r2SCAN+rVV10 gives a neutral missing F atom in Li₂CrO₂F in #164 (24 atoms per supercell) (remark: not the ground state) a theoretical largest E_g near the Fermi energy of 1.636 eV and a theoretical occupied-unoccupied gap of 0.077 eV. DFT-HSE06 gives As substituting for S (next to 4 Zn) in Mg3Zn4S2Se5 in R3m (1 in 6) a ΔE_sub of 2.46 eV. DFT-r2SCAN predicts that the orthorhombic bismuth manganese trioxide(001) surface (5.4 Å thick layer) has a largest on-site spin moment of 3.343 μB. HSEsol gives the Ir₅Pt(100) surface in #65 (7.7 Å thick layer) (remark: doubtful) an average DOS within approximately ±0.2 eV of the Fermi level of 1.101 states/eV per atom. DFT-PBEsol predicts that a neutral missing Hf atom (next to 6 N) in Hf₃Ti₂C₂N₃ in #166 (40 atoms per supercell) has an average DOS within approximately ±0.4 eV of the Fermi level of 0.244 states/eV per atom. HISS predicts that BaSrCa₂Zn₂N₄ in #38 has an average volume per atom of 18.6 Å3/atom. r2SCAN+SOC predicts that the Ir₂PdSi₂(100) surface in #127 (14.0 Å thick layer) has an electron work function of 5.06 eV. PET-OMat-S (machine-learned potential) predicts that MgZn₂Hg₂S₃Se₂ in #5 has a bulk modulus B_0 of 52 GPa. DFT-PBEsol predicts that Sr₂Ni₂As₂N in #12 has a θ_D from elastic constants of 303.8 K. DFT-HSE06 gives Pt₇Ag₅ in #12 a theoretical VBM–CBM gap of 0.00 eV. DFT-PBEsol gives neutral Li in an interstitial position in MgZn₄Se₄Te in #8 (30 atoms per supercell, pure elements as reference) a formation enthalpy of 0.50 eV. DFT-r2SCAN gives a neutral missing Sr atom (3-fold site) in Sr₂Zn₂Sb₂O in #194 (42 atoms per supercell, pure elements as reference) a formation enthalpy of 5.00 eV.